DFT results

Calculations on LaY3Lu4O12 (Pm) with WC (remark: doubtful: it includes the strain energy of another functional's geometry) yield an enthalpy of mixing ΔH_mix from the Pnma end members LaLuO3 and YLuO3 of 6.405 meV/atom.